Computed values

With r²SCAN, we obtain for Rb2Cu3AcF12 (space group R-3m) a Cu quadrupolar coupling constant CQ (absolute value) of 73.1 MHz, a highest NQR transition frequency for Cu of 36.6 MHz, an Ac-site Vzz of 26.6 ×10²¹ V/m² and an asymmetry parameter η of the Ac EFG tensor of 0.00.
Calculations on tetragonal CuMg5Pd4 (space group No. 123) with r²SCAN yield a ρλ product along the least favorable axis of 11.8 ×10⁻¹⁶ Ω m².